DFT results

Calculations on Pd incorporated on the Ge sublattice (PdGe) (next to 3 Co and 6 Ti) in TiCoGe (space group P31m, trigonal) (1 in 9) with HSE06 yield a density of states within about 0.4 eV of the Fermi energy of 0.299 states/eV per atom, a DOS spin polarization near EF of 10.17 %, a total spin moment per cell of 12.42 Bohr magnetons and a maximum local spin moment of 1.775 Bohr magnetons.
With HSE06, we obtain for Cd incorporated on the Au sublattice (CdAu) (site 2 of 2) in MgAu6Ag (space group P-6m2, hexagonal) (1 in 18) (remark: doubtful) a density of states within about 0.4 eV of the Fermi energy of 0.273 states/eV per atom.
With r2SCAN, we obtain for HfZr2NbTe8 (space group P-1, triclinic) a density of states within about 0.4 eV of the Fermi energy of 0.414 states/eV per atom.
Calculations on Rh substituting for Co in CuCoGaO4 (space group Imma) (1 in 4) with PBEsol (remark: not the ground state) yield a density of states within about 0.4 eV of the Fermi energy of 0.602 states/eV per atom, a DOS spin polarization near EF of -19.61 %, a total spin moment per cell of 11.76 Bohr magnetons and a maximum local spin moment of 2.576 Bohr magnetons.
Calculations on In incorporated on the Pd sublattice (InPd) (site 2 of 4) in PtPd9Au2 (space group P4/mmm, tetragonal) (1 in 18) with r2SCAN+rVV10+SOC yield a density of states within about 0.4 eV of the Fermi energy of 1.175 states/eV per atom.
With PBEsol, we obtain for TiNbMo2 (space group Fm-3m, cubic) a density of states within about 0.4 eV of the Fermi energy of 1.119 states/eV per atom.
With r2SCAN, we obtain for Ca4MgGa3 (space group P4/mmm) a density of states within about 0.4 eV of the Fermi energy of 0.433 states/eV per atom.
Calculations on a neutral Pd antisite on the Zn site (PdZn) (site 1 of 5) in Ca2PdZn7 (space group P-4m2, tetragonal) (30-atom cell) with r2SCAN (remark: doubtful) yield a density of states within about 0.4 eV of the Fermi energy of 0.386 states/eV per atom.
Calculations on Nb incorporated on the vanadium sublattice (Nb_V) in CsCl-type VRu (1 in 16) with PBEsol yield a density of states within about 0.4 eV of the Fermi energy of 1.554 states/eV per atom.
Calculations on a neutral Ag antisite on the Au site (AgAu) in HfAuAg (space group P4/nmm, tetragonal) (24-atom cell) with r2SCAN yield a density of states within about 0.4 eV of the Fermi energy of 0.381 states/eV per atom.
Calculations on InBi4Te7 (space group P-3m1, trigonal) with rVV10 yield a density of states within about 0.4 eV of the Fermi energy of 0.254 states/eV per atom.
With SOGGA, we obtain for a neutral In antisite on the Rh site (InRh) in RhIn4 (space group P2/m, monoclinic) (30-atom cell) a density of states within about 0.4 eV of the Fermi energy of 0.485 states/eV per atom.
With HISS, we obtain for Ca2Cu4GaSi3 (space group P-4m2, tetragonal) a density of states within about 0.4 eV of the Fermi energy of 0.327 states/eV per atom.
Calculations on Ag substituting for Au (next to 8 Au and 6 Mg) in Mg2Au4Sn (space group C2/m) (1 in 24) with HSE12 (remark: doubtful) yield a density of states within about 0.4 eV of the Fermi energy of 0.237 states/eV per atom.
With LDA, we obtain for the neutral Mo vacancy (VMo) in SnMoSe4 (space group Cm, monoclinic) (36-atom cell) a density of states within about 0.4 eV of the Fermi energy of 0.400 states/eV per atom.
With r2SCAN, we obtain for Ni substituting for Pt in La2PtAuZn4 (space group Amm2) (1 in 4) a density of states within about 0.4 eV of the Fermi energy of 0.525 states/eV per atom.
Calculations on Nb11Mo (space group C2/m, monoclinic) with r2SCAN yield a density of states within about 0.4 eV of the Fermi energy of 1.295 states/eV per atom.
With BEEF-vdW, we obtain for Y6Si2SbTe3 (space group P-1, triclinic) a density of states within about 0.4 eV of the Fermi energy of 0.255 states/eV per atom.
With r2SCAN, we obtain for the neutral Pt vacancy (VPt) in TiTa5Pt2 (space group P-4m2, tetragonal) (32-atom cell) a density of states within about 0.4 eV of the Fermi energy of 0.763 states/eV per atom.
Calculations on the neutral Cu vacancy (VCu) in ZrIr2Cu (space group P4/mmm, tetragonal) (32-atom cell) with HSE06 yield a density of states within about 0.4 eV of the Fermi energy of 0.594 states/eV per atom.
Calculations on Ca2HfPt7P3 (space group F222, orthorhombic) with HSE06 yield a density of states within about 0.4 eV of the Fermi energy of 0.259 states/eV per atom.
Calculations on TiTa2Ru5Al2 (space group P4/mmm, tetragonal) with HSE06 yield a density of states within about 0.4 eV of the Fermi energy of 0.197 states/eV per atom, an arithmetic mean of the Voigt and Reuss shear moduli of 141.3 GPa, an aggregate Young's modulus Y (VRH) of 355.6 GPa, a stiffness matrix element C11 of 476.0 GPa, a stiffness matrix element C12 of 131.6 GPa and a stiffness matrix element C13 of 129.1 GPa.
With HSE06, we obtain for BaSnZnSb2 (space group Cc, monoclinic) a density of states within about 0.4 eV of the Fermi energy of 0.098 states/eV per atom.
Calculations on Ag5Cu (space group Amm2, orthorhombic) with TASK yield a density of states within about 0.4 eV of the Fermi energy of 0.253 states/eV per atom.